{"compound": "Sc₃Si₅", "space_group": "Fdd2, orthorhombic", "method": "r²SCAN", "mean Bader charge (Sc) [e]": 1.49, "mean Bader charge (Si) [e]": -0.89}
{"compound": "PdAu2In2", "space_group": "R-3m", "method": "r²SCAN", "mean Bader charge (Pd) [e]": -0.41, "mean Bader charge (Au) [e]": -0.51, "mean Bader charge (In) [e]": 0.71}
{"compound": "La₂Rh₄Ga₃", "space_group": "Cmce, orthorhombic", "method": "r²SCAN", "mean Bader charge (La) [e]": 1.44, "mean Bader charge (Rh) [e]": -0.87, "mean Bader charge (Ga) [e]": 0.20}
{"compound": "KBaI3", "space_group": "Cmcm", "method": "r²SCAN+rVV10", "mean Bader charge (K) [e]": 0.85, "mean Bader charge (Ba) [e]": 1.50, "mean Bader charge (I) [e]": -0.78}